DFT results

r2SCAN+rVV10 predicts that a surface O atom (bonded to 3 Al; 3.0 Å below the adsorbate-free surface's top heavy atom) beside intact adsorbed Si(nPr)Cl3 on amorphous Al₂O₃ surface at a coverage of 7.2 OH per nm² (coverage 0.90 per nm²) (remark: one small patch, and a learned potential made the glass; the surface is metastable, as it has a lower form; at best metastable, as a reacted form is lower; a bond of the surface opens) has a shortest O–Al bond length of 1.75 Å and a longest O-Al bond distance of 1.85 Å.